First-principles data

Compound; Symmetry; Theory; Result
orthorhombic Sr2PtGa3; Fmmm; r²SCAN; "permittivity at 633 nm (ε1) -11; permittivity at 633 nm (ε2) 8.5"
orthorhombic SrLaON; Pmma; r2SCAN with spin–orbit coupling; "valence spin splitting 0.00 meV; valence spin splitting coefficient α 0.00 eV Å; conduction spin splitting 0.00 meV; conduction spin splitting coefficient α 0.00 eV Å"
trigonal Ca3Pt9B2As; P-3m1; r²SCAN; "interband ε2 (3 eV) 9.2; interband ε2 (5 eV) 5.4"
orthorhombic NaAgSnI4; Imma; r2SCAN+rVV10; "energy above hull 26 meV/atom; cohesive energy 2.64 eV/atom; density 4.80 g/cm³; formation energy with spin-orbit coupling -0.678 eV/atom"